Computed values

bare Mo(110) versus amorphous SiO2 with 4.1 Si-CH3 per nm², initial uptake of MoCl5 after the inhibitor aniline (100 Pa; a layer with a one-molecule gap in each cell wherever it stays), gas-phase precursor at a pressure of 10 Pa | transition-state theory on r²SCAN+rVV10 (no better than guessing on published processes) (remark: this method missed its lab check on sticking probabilities; first steps on ideal surfaces, not a film's selectivity; one patch of a glass that a learned potential made; the limits are for a further step that takes 1 s or no time; the slab may have a lower form; this approach missed its lab check on selectivity; uptake on Mo(110) may be too high; uptake on methylated SiO2 is rough) | lower limit of log10 of the uptake rate on Mo(110) over that on methylated SiO2 (250 °C): 18.3 | lower limit of log10 of the uptake rate on Mo(110) over that on methylated SiO2 (400 °C): 15.4 | lower limit of log10 of the uptake rate on Mo(110) over that on methylated SiO2 (550 °C): 13.5 | upper limit of log10 of the uptake rate on Mo(110) over that on methylated SiO2 (250 °C): 21.9 | upper limit of log10 of the uptake rate on Mo(110) over that on methylated SiO2 (400 °C): 18.2 | upper limit of log10 of the uptake rate on Mo(110) over that on methylated SiO2 (550 °C): 15.8